| crystal | system | method | remark | result |
|---|---|---|---|---|
| hydroxylated m-ZrO2(-111) at a bridging OH coverage of 4.5 nm⁻² | N atom (in C9H24N3Zr; bonded to 2 C and Zr) of the adsorbed product of the step O-H* + Zr(NEtMe)4 → O-Zr(NEtMe)3* + HNEtMe, coverage 0.75 per nm² | r2SCAN ΔSCF on r2SCAN+rVV10 geometries | its lab check passed, but had no case like this; the product may have lower forms | binding energy Eb of the nitrogen 1s level with respect to the vacuum level of the surface without adsorbates (calibrated to one measured line) 402.08 eV |
| aminated (001)-oriented monoclinic HfO2 with surface densities of 3.8 nm⁻² for bridging NH2 and 3.8 nm⁻² for bridging OH | N atom (in C6H18HfN3; bonded to 2 C and Hf; one of 2 alike) of the adsorbed product of the step N-H* + Hf(NMe2)4 → N-Hf(NMe2)3* + HNMe2, coverage 0.95 per nm² | r2SCAN ΔSCF on r2SCAN+rVV10 geometries | its lab check passed, but had no case like this; the surface is metastable, as it has a lower form; the product may have lower forms | binding energy Eb of the nitrogen 1s level with respect to the vacuum level of the surface without adsorbates (calibrated to one measured line) 401.83 eV |
| Ru(0001) surface with a 1/4 ML p(2×2) oxygen adlayer in hcp hollow sites | N atom (in H4NSi3; bonded to 3 Si, and to 2 Ru of the surface) of reacted trisilylamine (split into H4NSi3 (on O and Ru) and 5 × H (on Ru)), coverage 0.99 per nm² | PBEsol ΔSCF on r2SCAN+rVV10 geometries | its lab check passed, but had no case like this; other products may be lower | binding energy Eb of the nitrogen 1s level with respect to the Fermi energy after calibration to one experimental line 397.58 eV |
| clean GaN(10-10) slab | surface N atom (bonded to H and 3 Ga; level with the adsorbate-free surface's top heavy atom) beside reacted EtOH (split into C2H5O (on Ga) and H (on N)), coverage 1.01 per nm² | PBEsol ΔSCF on r2SCAN+rVV10 geometries | its lab check passed, but had no case like this; other products may be lower | binding energy Eb of the nitrogen 1s level with respect to the vacuum level of the surface without adsorbates (calibrated to one measured line) 402.77 eV; XPS chemical shift of N 1s from the substrate component 0.69 eV |
| bare, distorted (100) surface of cubic TaN | N atom (bonded to 2 Ta of the surface) of reacted NF3 (split into N (on Ta) and 3 × F (on Ta)), coverage 0.65 per nm² | RPBE ΔSCF on r2SCAN+rVV10 geometries | its lab check passed, but had no case like this; the thin slab distorts; the surface is metastable, as it has a lower form; the slab is probably too thin, so it may be 0.4 eV off; other products may be lower | binding energy Eb of the nitrogen 1s level with respect to the Fermi energy after calibration to one experimental line 396.42 eV; XPS chemical shift of N 1s from the substrate component -2.03 eV |
| Si3N4(0001) (β phase, NH2: 6.0 nm⁻², NH: 6.0 nm⁻²) | N atom (in F4H3MoN2; bonded to H, N and Mo) of the adsorbed product of the step N-MoF5* + N2H4 → N-MoF4(NHNH2)* + HF (earlier: MoF6 binds at N-H and loses F as HF), coverage 0.67 per nm² | HSE06 ΔSCF on r2SCAN+rVV10 geometries | its lab check passed, but had no case like this; the product may have lower forms; less sure, as electrons probably drifted into a level that the hole pulls down | binding energy Eb of the nitrogen 1s level with respect to the vacuum level of the surface without adsorbates (calibrated to one measured line) 403.10 eV; XPS chemical shift of N 1s from the substrate component 2.66 eV |
| hydroxylated wz-ZnO(0001) (5.6 μ-OH nm⁻²) | N atom (in C6H18N3Sn; bonded to 2 C and Sn, and to Zn of the surface; one of 2 alike) of the adsorbed product of the step O-H* + Sn(NMe2)4 → O-Sn(NMe2)3* + HNMe2, coverage 0.92 per nm² | HSE06 ΔSCF on r2SCAN+rVV10 geometries | its lab check passed, but had no case like this; the slab has an unscreened polarization field; the slab's own field lowers the top's lines by roughly 0.2 eV against the substrate's; the product may have lower forms | binding energy Eb of the nitrogen 1s level with respect to the vacuum level of the surface without adsorbates (calibrated to one measured line) 401.14 eV |
| gaseous ethylmethylamine (HNEtMe) | N atom (bonded to H and 2 C), isolated molecule | PBEsol ΔSCF on r2SCAN+rVV10 geometries | - | N 1s binding energy (referenced to the vacuum level, calibrated to one measured line) 404.74 eV; ΔEB(N 1s) relative to N bound to 3 H in NH3(g) -0.78 eV |
| low-cristobalite SiO2 (101) facet terminated by single silanols at 4.9/nm² | N atom (in a molecule with no bond to the surface; bonded to H, N and C; donating an H bond to O) of intact adsorbed benzotriazole, coverage 0.61 per nm² | r2SCAN ΔSCF on r2SCAN+rVV10 geometries | its lab check passed, but had no case like this | binding energy Eb of the nitrogen 1s level with respect to the vacuum level of the surface without adsorbates (calibrated to one measured line) 406.74 eV |
| clean MgO(100) slab | N atom (bonded to 2 C and Hf) of intact adsorbed Hf(NMe2)4, coverage 0.71 per nm² | HSE06 ΔSCF on r2SCAN+rVV10 geometries | its lab check passed, but had no case like this | binding energy Eb of the nitrogen 1s level with respect to the vacuum level of the surface without adsorbates (calibrated to one measured line) 401.91 eV |
| gaseous N,N'-diisopropylformamidine (HiPr-fmd) | N atom (bonded to H and 2 C), isolated molecule | PBEsol ΔSCF on r2SCAN+rVV10 geometries | - | N 1s binding energy (referenced to the vacuum level, calibrated to one measured line) 405.07 eV; ΔEB(N 1s) relative to N bound to 3 H in NH3(g) -0.45 eV |
| bare NiAl(110) | N atom (bonded to H, N and C) of intact adsorbed benzotriazole, coverage 1.08 per nm² | RPBE ΔSCF on r2SCAN+rVV10 geometries | its lab check passed, but had no case like this | binding energy Eb of the nitrogen 1s level with respect to the Fermi energy after calibration to one experimental line 401.00 eV |
| sandwich of non-crystalline HfO2 between TiN(001) slabs (oxygen content raised by 5.2 atoms per nm²) | N atom (bonded to 5 Ti at 2.01 to 2.12 Å; 3.0 Å from the defect's centre; 2.2 Å into the electrode from the electrode's outer plane) at F on N's site (in the electrode's outer plane) in a stack | r2SCAN ΔSCF | atoms' shifts narrowly missed their lab check; one small model of the interface; the stack has a lower, rebuilt form; includes a wider rearrangement of the stack; atoms move off their sites | binding energy of the nitrogen 1s core level from the Fermi energy, calibrated using one experimental line 396.64 eV; N 1s core-level shift relative to the mean binding energy inside the defect-free electrode -0.65 eV |
| clean TiN(100) slab | surface N atom (bonded to 5 Ti, and to Si of the adsorbate; 0.2 Å above the adsorbate-free surface's top heavy atom) beside intact adsorbed SiH(NMe2)3, coverage 0.86 per nm² | r2SCAN ΔSCF on r2SCAN+rVV10 geometries | its lab check passed, but had no case like this | binding energy Eb of the nitrogen 1s level with respect to the Fermi energy after calibration to one experimental line 397.40 eV; XPS chemical shift of N 1s from the substrate component 0.18 eV; N 1s XPS shift due to initial-state effects, measured from the substrate's own peak -0.01 eV; N 1s XPS shift due to final-state effects, measured from the substrate's own peak 0.19 eV |
| bare Cu(111) | N atom (bonded to 2 H and C, and to Cu of the surface) of intact adsorbed aniline, coverage 1.14 per nm² | RPBE ΔSCF on r2SCAN+rVV10 geometries | its lab check passed, but had no case like this | binding energy Eb of the nitrogen 1s level with respect to the Fermi energy after calibration to one experimental line 400.20 eV |
| uncovered (111) face of rhodium | N atom (bonded to 2 N, and to Rh of the surface) of intact adsorbed benzotriazole, coverage 1.01 per nm² | r2SCAN ΔSCF on r2SCAN+rVV10 geometries | its lab check passed, but had no case like this | binding energy Eb of the nitrogen 1s level with respect to the Fermi energy after calibration to one experimental line 399.15 eV |
| bare AlN(10-10) | surface N atom (bonded to 2 Al, and to C of the adsorbate; 0.1 Å above the adsorbate-free surface's top heavy atom) beside reacted CF2 (split into CF (on Al and N) and F (on Al)), coverage 1.08 per nm² | PBEsol ΔSCF on r2SCAN+rVV10 geometries | its lab check passed, but had no case like this; other products may be lower | binding energy Eb of the nitrogen 1s level with respect to the vacuum level of the surface without adsorbates (calibrated to one measured line) 402.78 eV; XPS chemical shift of N 1s from the substrate component 1.43 eV |
| InGaZnO4 (amorphous, 6.9 surface OH per nm²) | N atom (in C6H17N2OZr; bonded to 2 C and Zr) of the adsorbed product of the step O-Zr(NEtMe)3* + H2O → O-Zr(NEtMe)2(OH)* + HNEtMe (earlier: Zr(NEtMe)4 binds at O-H and loses NEtMe as HNEtMe), coverage 0.86 per nm² | PBEsol ΔSCF on r2SCAN+rVV10 geometries | its lab check passed, but had no case like this; one small patch, and a learned potential made the glass; the surface is metastable, as it has a lower form; the product may have lower forms | binding energy Eb of the nitrogen 1s level with respect to the vacuum level of the surface without adsorbates (calibrated to one measured line) 402.73 eV |
| Al2O3 (amorphous, 7.2 surface OH per nm²) | N atom (bonded to 2 H and N; donating an H bond to O) of intact adsorbed N2H4, coverage 0.90 per nm² | PBEsol ΔSCF on r2SCAN+rVV10 geometries | one small patch, and a learned potential made the glass; the surface is metastable, as it has a lower form | binding energy Eb of the nitrogen 1s level with respect to the vacuum level of the surface without adsorbates (calibrated to one measured line) 406.18 eV |
| SiO2/strained-Si0.5Ge0.5(001) (in-plane lattice constant of Si) | added N atom (bonded to 2 Si at 1.63 Å with an angle of 140°; 0.1 Å into the Si0.5Ge0.5 from the interface) at an O vacancy with added N (charge -1; 0.1 Å into the Si0.5Ge0.5 from the interface) in a stack | PBEsol ΔSCF on HSE06 geometries | atoms' shifts narrowly missed their lab check; one small model of the interface; the alloy is an ordered stand-in; includes a wider rearrangement of the stack; atoms move off their sites | N 1s core-level energy below the Si0.5Ge0.5 valence band maximum, with one-point calibration to experiment 395.47 eV |
| Si(100)(2×1) with 0.5 ML NH2 and 0.5 ML H paired on each dimer, with NH2 confined to one side of the row | surface N atom (bonded to H and Si, and to Hf of the adsorbate; level with the adsorbate-free surface's top heavy atom) beside the adsorbed product of the step N-H* + HfCl4 → N-HfCl3* + HCl, coverage 0.85 per nm² | PBEsol ΔSCF on r2SCAN+rVV10 geometries | its lab check passed, but had no case like this; the product may have lower forms | binding energy Eb of the nitrogen 1s level with respect to the vacuum level of the surface without adsorbates (calibrated to one measured line) 401.34 eV |
| clean C54-TiSi2(001) | N atom (bonded to 2 C and Hf, and to Ti of the surface; one of 2 alike) of intact adsorbed HfCp(NMe2)3, coverage 0.64 per nm² | r2SCAN ΔSCF on r2SCAN+rVV10 geometries | its lab check passed, but had no case like this; the thin slab distorts; the surface is metastable, as it has a lower form; partly dissociated, with a bond stretched by over 18% | binding energy Eb of the nitrogen 1s level with respect to the Fermi energy after calibration to one experimental line 398.48 eV |
| uncovered (110) face of tungsten | N atom (bonded to 4 W of the surface) of reacted NO (split into N (on W) and O (on W)), coverage 0.88 per nm² | PBEsol ΔSCF on r2SCAN+rVV10 geometries | its lab check passed, but had no case like this; other products may be lower | binding energy Eb of the nitrogen 1s level with respect to the Fermi energy after calibration to one experimental line 396.95 eV |
| amorphous Al2O3 between TaN(001) electrodes with 4.8 more O per nm² | N atom (bonded to 1 Al at 1.83 Å and 4 Ta at 2.13 to 2.16 Å; bonded to the added Al; 1.5 Å into the electrode from the electrode's outer plane) at Al on Ta's site (0.3 Å outside the electrode's outer plane) in a stack | LAK ΔSCF on r2SCAN geometries | atoms' shifts narrowly missed their lab check; one small model of the interface; the stack has a lower, rebuilt form | binding energy of the nitrogen 1s core level from the Fermi energy, calibrated using one experimental line 397.09 eV; N 1s core-level shift relative to the mean binding energy inside the defect-free electrode -1.01 eV |